| Compound | Theory | Remark | Result |
|---|---|---|---|
| CH3N(CH)CH2* dissociation to CH3N(CH)CH* + H* at the (111) surface of iridium | harmonic transition-state theory on rev-vdW-DF2 | this method missed its lab check on barriers | 200 °C forward rate constant, log10(k/s⁻¹) 9.1; 300 °C forward rate constant, log10(k/s⁻¹) 9.9; 400 °C forward rate constant, log10(k/s⁻¹) 10.6; lg(k_rev/s⁻¹) at 300 °C, site-normalised, unit coverages 6.8 |
| surface reaction MoO2F2(ads) + Si(ads) → MoO2F(ads) + SiF(ads) on Mo(110) | harmonic transition-state theory on rev-vdW-DF2 | this method missed its lab check on barriers | log10 of the forward rate constant in s⁻¹ at 200 °C, per site at unit coverages 8.4; log10 of the forward rate constant in s⁻¹ at 300 °C, per site at unit coverages 9.2; log10 of the forward rate constant in s⁻¹ at 400 °C, per site at unit coverages 9.7; lg(k_rev/s⁻¹) at 300 °C, site-normalised, unit coverages 4.1 |